Q: What does HISS give for hydrogen interstitial defect in a-Ga-Zn-O, Ga/Zn = 1/1 (remark: a learned potential made the glass; not checked against measurements; leaves out levels buried in the valence band; some of its traps are shallow in r2SCAN, and may ionise in a larger cell)?
A: The standard deviation over sites of the filled Kohn-Sham defect level (charge -1, as a hydroxyl beside two trapped electrons) is 0.45 eV.

Q: What does HSE06 give for interstitial hydrogen in amorphous indium gallium zinc oxide (In:Ga:Zn = 2:1:2) (remark: a learned potential made the glass; not checked against measurements; leaves out levels buried in the valence band; some of its traps are shallow in r2SCAN, and may ionise in a larger cell)?
A: The standard deviation over sites of the filled Kohn-Sham defect level (charge -1, as a hydroxyl beside two trapped electrons) is 0.42 eV.